* C₁₃H₁₁N₇O₃ (No. 13): r²SCAN+rVV10 shifted to the HSE06 gap refractive index at 589 nm in a direction 47° from the a axis 1.49, index of refraction for b-polarized light (589 nm) 1.92, refractive index n for 589 nm light polarised at 33° to the c axis 2.09